Simulation summary

Compound  Case  Theory  Remark  Result
In interstitial in a-Al2O3  net charge +3, Fermi energy at midgap, cell average over ground-state sites  HSE06 on r²SCAN geometries  not checked against measurements; a learned potential made the glass  solution energy (against a free In atom) -0.67 eV
Ru interstitial in a-La2O3  net charge +2, Fermi energy at midgap, cell average over ground-state sites  r²SCAN+rVV10 on r²SCAN geometries  not checked against measurements; a learned potential made the glass; the glass settled further in some cells  solution energy (against bulk Ru) 0.86 eV; solution energy (against a free Ru atom) -5.81 eV